crystal  space group  system  theory  remark  net spin moment [Bohr magnetons per atom]
Y$_{3}$MnAl$_{3}$SiGe  P$\bar{6}$, No. 174  -  PBEsol  -  0.19
Co3Zn  P4/mmm  (110) surface, 7.1 Å film  r2SCAN  -  1.32
Pt$_{3}$Ni$_{5}$  P4/mmm, No. 123  (110) surface plane, 5.6 Å film  r2SCAN  -  0.74
ScCo  Pm$\bar{3}$m, No. 221  (110) surface plane, 8.7 Å film  HSE06  doubtful  0.29
Fe2Ru3CoAl6  Amm2  -  PBEsol  -  0.21
nickel selenite  Pnma, No. 62  (100) surface plane, 5.8 Å film  HSE06  not the ground state  0.40
Fe$_{3}$Pd$_{5}$  P4/mmm, No. 123  (110) surface plane, 3.8 Å film  PBEsol  -  1.42
UCrO$_{4}$  P2$_{1}$/c, No. 14  (001) surface plane, 10.7 Å film  HSE06  -  0.67
V$_{4}$Fe$_{5}$Al  P4/mmm, No. 123  -  r2SCAN+rVV10  doubtful  0.26
Fe$_{2}$Ni  Pnma, No. 62  (100) surface plane, 10.0 Å film  r2SCAN  -  2.17
Mn$_{2}$Fe$_{2}$PdNi$_{3}$  P4/mmm, No. 123  (110) surface plane, 3.7 Å film  PBEsol  -  2.01
CdCl2-type cobalt(II) chloride  -  sheet, 1 layer  PBEsol  -  1.00